First-principles data

At the GGA-PBE level, mercury on the gallium site in ordered CuIn$_{0.5}$Ga$_{0.5}$O$_{2}$ (P-3m1, no. 164) (sublattice concentration 1/4) shows a cell length a of 3.267 angstrom, a lattice parameter c of 11.63 angstrom, an average distance from the dopant site to its 6 nearest neighbors of 2.337 angstrom and a relative variation of the volume per atom of 4.517 %. At the GGA-PBE level, Pb substituting for In in InGaPSb (R3m) (1 in 7) shows a cell length a of 4.322 angstrom, a lattice parameter c of 21.38 angstrom, an average distance from the dopant site to its 4 nearest neighbors of 2.810 angstrom and a relative variation of the volume per atom of 1.461 %. At the GGA-PBE level, PbCdTe2 (R-3m) shows a cell length a of 4.495 angstrom, a lattice parameter c of 21.91 angstrom, a crystallographic density D$_{x}$ of 7.467 g/cm3, an average nearest-neighbor distance ⟨d$_{NN}$⟩ of 3.130 angstrom and a minimum atomic pair distance r$_{min}$ of 3.084 angstrom. At the GGA-PBEsol level, a two-dimensional (2D) nanosheet of TiSnSe$_{4}$ shows a cell length a of 3.580 angstrom, a b-axis lattice constant of 6.530 angstrom and a z$_{max}$ − z$_{min}$ of the atomic positions of 3.151 angstrom.